Calculated properties

When the Te$_\text{Si}$–v$_\text{Si}$ center in Si (elemental silicon) (charge +1, spin 1/2, about Cs symmetry, nucleus: Si with 4 Si at 2.36 Å, 3.81 Å from the atom with the most spin) is calculated with HSE06 (remark: the isotropic part lacks core polarization), the isotropic ²⁹Si hyperfine coupling a is -24.7 MHz and the axial ²⁹Si hyperfine coupling b (A∥ = a + 2b) is -4.76 MHz.